First-principles data

Ag2BaBiP (space group P4/nmm, no. 129), gold at the silver position (Au_Ag) (4-fold site), substitution level 1/16 by mBEEF -> density of states N(E) averaged over approximately EF ± 0.4 eV 0.243 states/eV per atom
Au2InZn2 (space group I4/mmm, no. 139) by DFT-HSE06 -> density of states N(E) averaged over approximately EF ± 0.4 eV 0.279 states/eV per atom
monoclinic C5Nb6, hafnium at the niobium position (Hf_Nb) (site 1 of 2), substitution level 1/18 by DFT-r2SCAN -> density of states N(E) averaged over approximately EF ± 0.4 eV 0.321 states/eV per atom
ordered Ge0.75Si0.25C (space group Pm, no. 6), neutral carbon vacancy (V_C) (site 1 of 4), periodic cell with 32 atoms by GFN1-xTB (tight binding) (remark: doubtful: it relaxed to a cell whose proportions differ from the given one's by over 8%) -> density of states N(E) averaged over approximately EF ± 0.4 eV 0.289 states/eV per atom
A15 CoV3, tungsten at the vanadium position (W_V), substitution level 1/24 by r²SCAN+rVV10 -> density of states N(E) averaged over approximately EF ± 0.4 eV 0.988 states/eV per atom
Ca2NiPt3Si4 (space group P-4m2, no. 115) by DFT-r2SCAN -> density of states N(E) averaged over approximately EF ± 0.4 eV 0.447 states/eV per atom
Ca3RhZn3 (space group P-1), Zr substituting for Ca (8-fold site), 1 in 12 by EV93 -> density of states N(E) averaged over approximately EF ± 0.4 eV 0.606 states/eV per atom
Fe2Hf3Si4 (space group C2/m, no. 12) by DFT-r2SCAN -> density of states N(E) averaged over approximately EF ± 0.4 eV 0.466 states/eV per atom
Sc3HfAl8 (space group Cm) by BLYP -> density of states N(E) averaged over approximately EF ± 0.4 eV 0.503 states/eV per atom
N4NbTi4 (space group I4/m, no. 87), neutral titanium on the niobium site (Ti_Nb), periodic cell with 36 atoms by DFT-HSE06 -> density of states N(E) averaged over approximately EF ± 0.4 eV 0.347 states/eV per atom
Ti5Se4 (space group I4/m) by DFT (LDA) -> density of states N(E) averaged over approximately EF ± 0.4 eV 0.801 states/eV per atom
SrCu3Si2 (space group P63/mmc) by HISS -> density of states N(E) averaged over approximately EF ± 0.4 eV 0.295 states/eV per atom
Ru2Co3Cu5 (space group P-6m2), Fe substituting for Ru, 16.7% Fe by DFT-PBEsol -> density of states N(E) averaged over approximately EF ± 0.4 eV 0.811 states/eV per atom, electron spin polarization in an energy window around EF -8.99 %, net spin magnetic moment per cell 12.23 μB, largest on-site spin moment 2.043 μB
ordered PtTe0.75Se1.25 (space group Pm, no. 6) by DFT-PBEsol -> density of states N(E) averaged over approximately EF ± 0.4 eV 0.380 states/eV per atom, ΔE_mix vs. Pnma PtTe2 and Pnma PtSe2 0.327 meV per atom
BaMoO6Sb (space group P312, no. 149) by DFT-PBEsol -> density of states N(E) averaged over approximately EF ± 0.4 eV 0.249 states/eV per atom
Pd13Pt3 (space group Amm2, no. 38) by DFT-r2SCAN -> density of states N(E) averaged over approximately EF ± 0.4 eV 1.615 states/eV per atom